DFT results

When TaVMo in #74 is calculated with hybrid DFT (HSE06), the computed energy band gap is 0.00 eV. When the (0001) Co₃PtNi₃ surface in #176 (4.1 Å thick layer) is calculated with DFT (r2SCAN), the computed energy band gap is 0.00 eV. We ran hybrid DFT (HSE06) on Zr₄FeCu₃ in #123 and found that its computed energy band gap is 0.00 eV. When the (010) In₂MnTeO₈ surface in #65 (10.4 Å thick layer) is calculated with r²SCAN+rVV10, the computed energy band gap is 0.88 eV. We ran DFT (r2SCAN) on the (101) surface of Ca9In4 in I4/m (14.7 Å film) and found that its computed energy band gap is 0.00 eV. We ran HISS+SOC on TaPtSi in #62 and found that its computed energy band gap is 0.00 eV. We ran rVV10 on a 2D slab of FeCoTe₄ in #10 (layer count 1) and found that its computed energy band gap is 0.00 eV. We ran GW (G0W0 from r²SCAN) on Hf₃SnO₈ in #215 and found that its computed energy band gap is 5.97 eV.